Calculated properties

When Cl on N's site beside Cl on N's site in free-standing monolayer h-BN is calculated with r2SCAN+rVV10 (remark: the same atoms are lower as another defect; the conduction band edge is a weakly bound state; an unsure charge correction; such values missed their lab check), the transition level below conduction band (+2/+1) is 6.12 eV and the transition level below conduction band (-1/-2) is -0.64 eV.
When the B_{Al}–Vac_{N} pair in wurtzite aluminum nitride [No. 186] (charge +2, Cs symmetry, local vibrational mode: the 2nd highest of 2) is calculated with r²SCAN, the isotope shift of the harmonic wavenumber (¹⁰B in place of ¹¹B at the defect's B) is 27.6 cm-1.
We ran a mean-field microkinetic model on optB88-vdW//rev-vdW-DF2 (worse than guessing on published processes) on thermal ALD of Ni2Al3 on Al-terminated Ni2Al3(10-11) from Ni(CH2CHCH2)2, then Al(CH3)2Cl, then H2 (doses: 10 Pa for 2 s then 100 Pa for 10 s then 100 Pa for 10 s, with 5 s purges) (remark: this model missed its lab check; growth from the precursor alone may be false; the precursor already loosens a ligand as it lands; the model has no sink for the precursor's carbon, so any that stays limits growth; self-limited growth, with solid C favoured; the amount may depend on the film's assumed reach) and found that its net Al growth per cycle (300 °C) is 1.5 atoms/nm² and its net Ni growth per cycle (300 °C) is 1.1 atoms/nm².
We ran TASK on interstitial H near the interface of HfO2/SiO2 on Si0.75Ge0.25(001) strained to Si (1.4 Å into the amorphous SiO2 from interface 1, the upper (001) face of Si0.75Ge0.25 against SiO2, bonded to 2 Si at charge +1, bonded to 1 Si at charge -1) (remark: one site in one model; one charge is only metastable; its rebonding leaves an atom further out short of a bond; its depth differs with its charge; the same calculation in HSE06 missed its lab check) and found that its transition level above valence band of Si0.75Ge0.25 (+1/0) is -0.07 eV.
We ran r²SCAN on a Zn atom (bonded to 4 O; 3.33 Å from the defect) at an O vacancy holding one H (charge -1; as H on metal; the missing O was bonded to 2 Ga and 1 Zn; nearest metals Ga at 1.4 Å, Ga at 1.6 Å, Zn at 1.7 Å, Zn at 3.2 Å and Zn at 3.3 Å) in a-Ga-Zn-O (cation ratio Ga:Zn = 1:5) (remark: such values missed their lab check; a learned potential made the glass; it may ionize in a larger cell; metals trap two of the electrons, and in HSE06 such forms are almost never as stable as charge +1; the sign means little, as η is near 1) and found that its quadrupole coupling C_Q of ⁶⁷Zn is 14.6 MHz and its field-gradient asymmetry η is 0.96.
We ran HSE06 on the Mg_{Ga}–H_{i} pair in zinc-blende gallium arsenide [No. 216] (net spin 1 μB at charge -1 and 0 μB at charge -2, in a metastable form at charge -1) (remark: one charge is never the lowest (negative U); the pair isn't bound at some charges; depends on the cell's size; such energies were too low in their lab check) and found that its vertical emission energy if radiative (electron capture at charge -1) is 0.89 eV and its vertical photoionization energy (hole release from charge -1) is 0.46 eV.
We ran HSE06 on the C_{Si}–In_{Si} pair in silicon-I (charge 0, spin 1/2, about Cs symmetry, nucleus: Si with 3 Si at 2.33 to 2.35 Å and 1 In at 2.56 Å, 4.05 Å from the atom with the most spin) (remark: the cell is far too small for this state; the isotropic part lacks core polarization) and found that its principal ²⁹Si hyperfine value (smallest in size) is 1.96 MHz, its principal ²⁹Si hyperfine value (middle in size) is 6.87 MHz and its principal ²⁹Si hyperfine value (largest in size) is 7.51 MHz.
We ran LC-ωPBE-D3(BJ)/SMD//B3LYP-D4 on Si–O bond cleavage in SiF3-OGa(OH)2(H2O) (gallium silicate cluster model) by HF in aqueous solution (3 further explicit waters, etchant at 1 mol/L, associative path) (remark: this method missed its lab check; the metal has fewer neighbors than in many solids, so may react far more easily than its film; the metal may hold too few waters; forms with a further bridge, which can be much lower, were left out) and found that its Gibbs energy barrier at 25 °C (largest rise from the reactants or any minimum reached first) is 38.0 kJ/mol and its log10 of the Eyring rate per bond in s⁻¹ (25 °C, 1 mol/L of etchant) is 6.1.